DD-PBE0 on HSE06 geometries gives the Al<sub>Si</sub>–Al<sub>Si</sub> complex in orthorhombic Si<sub>2</sub>N<sub>2</sub>O (No. 36) (charge 0, spin 1, about C1 symmetry, nucleus: Si with 1 O at 1.61 Å and 3 N at 1.70 to 1.76 Å, 4.35 Å from the atom with the most spin) (remark: the isotropic part lacks core polarization) a ²⁹Si isotropic hyperfine coupling constant of 13.2 MHz and a b(²⁹Si) (A∥ = a + 2b) of -0.11 MHz. DD-PBE0 on HSE06 geometries gives the S<sub>Si</sub>–N<sub>i</sub> complex in diamond cubic Si (No. 227) (charge 0, spin 1/2, about Cs symmetry, nucleus: Si with 1 S at 2.30 Å and 3 Si at 2.34 to 2.35 Å, 3.9 Å from the atom with the most spin) (remark: the cell is far too small for this state; the isotropic part lacks core polarization) a ²⁹Si isotropic hyperfine coupling constant of -17.8 MHz and a b(²⁹Si) (A∥ = a + 2b) of -6.37 MHz. DD-PBE0 on HSE06 geometries gives the V<sub>O</sub>–V<sub>O</sub> complex in zircon-type ZrSiO<sub>4</sub> (charge -3, spin 1/2, about C1 symmetry, nucleus: Si with 3 O at 1.70 to 1.73 Å, 2.75 Å from the atom with the most spin) (remark: the isotropic part lacks core polarization) a ²⁹Si isotropic hyperfine coupling constant of 62.2 MHz and a b(²⁹Si) (A∥ = a + 2b) of -6.46 MHz. HSE06 predicts that the Mn<sub>Si</sub> defect in zinc blende Si<sub>0.5</sub>Ge<sub>0.5</sub> (No. 216) (an ordered alloy, charge +1, spin 1, about Td symmetry, nucleus: Si with 4 Ge at 2.40 Å, 6.79 Å from the atom with the most spin, mean of 12 alike) (remark: may be spin-contaminated; the isotropic part lacks core polarization) has a ²⁹Si isotropic hyperfine coupling constant of -0.44 MHz and a b(²⁹Si) (A∥ = a + 2b) of 0.19 MHz. DD-PBE0 on HSE06 geometries predicts that the Ge<sub>Si</sub>–O<sub>C</sub> complex in 4H-SiC (4H polytype, charge +1, spin 1/2, on the hexagonal site of C and the quasi-cubic site of Si, about Cs symmetry, nucleus: Si with 4 C at 1.87 to 1.89 Å, 3.09 Å from the atom with the most spin, mean of 2 alike) (remark: the isotropic part lacks core polarization) has a ²⁹Si isotropic hyperfine coupling constant of -19.1 MHz and a b(²⁹Si) (A∥ = a + 2b) of -0.95 MHz. PBEsol on HSE06 geometries predicts that the Al<sub>Si</sub>–Na<sub>i</sub> complex in alpha-quartz SiO<sub>2</sub> (No. 154) (charge +1, spin 1/2, about C1 symmetry, nucleus: Si with 4 O at 1.60 to 1.62 Å, 3.57 Å from the atom with the most spin) (remark: HSE06, which gave the structure, may spread the hole too far; the isotropic part lacks core polarization) has a ²⁹Si isotropic hyperfine coupling constant of 10.2 MHz and a b(²⁹Si) (A∥ = a + 2b) of -0.46 MHz. DD-PBE0 on HSE06 geometries predicts that a substitutional vanadium impurity at the Si site in beta-Si<sub>3</sub>N<sub>4</sub> (No. 176) (charge -2, spin 3/2, about Cs symmetry, nucleus: Si with 4 N at 1.64 to 1.77 Å, 2.98 Å from the atom with the most spin) (remark: the isotropic part lacks core polarization) has a ²⁹Si isotropic hyperfine coupling constant of -7.37 MHz and a b(²⁹Si) (A∥ = a + 2b) of -0.50 MHz. DD-PBE0 on HSE06 geometries predicts that Mn on Hf's site in HfSiO4 (I41/amd) (charge -2, spin 5/2, about D2d symmetry, nucleus: Si with 4 O at 1.60 to 1.64 Å, 3.61 Å from the atom with the most spin, mean of 4 alike) (remark: the isotropic part lacks core polarization) has a ²⁹Si isotropic hyperfine coupling constant of -2.18 MHz and a b(²⁹Si) (A∥ = a + 2b) of -0.40 MHz.